First-principles data

Ti4Mn4Si7 [I4/mmm]; r²SCAN; largest atomic moment 1.93 μB; magnetisation 0.00 T; size of the spin polarisation at Fermi level 0.00 %; lead of parallel spins over the best other order -28 meV per magnetic atom